Calculated properties

clean (0001) surface of ruthenium, reaction Hf(NMe2)4 → C8H23HfN4* + H* (by C-H scission; Hf(NMe2)4 = tetrakis(dimethylamido)hafnium) at a full inhibitor layer of benzenethiol (bound by PhSH → C6H5S* + ½ H2; 1.9 per nm²), 1.57 nm² cell, gas at 10 Pa by transition-state theory on optB88-vdW//r2SCAN+rVV10 (remark: not checked against measurements; the inhibitors move aside, over an unknown barrier; with estimated vibrations) -> Arrhenius activation energy Ea with the adsorbed state as initial state, T = 250 °C 0.55 eV, log10 k_fwd (k_fwd in s⁻¹, adsorbed reactant) at 250 °C 3.3, lg(k_rev/s⁻¹), T = 250 °C 10.5, log10 of the reactive uptake coefficient at 250 °C -7.1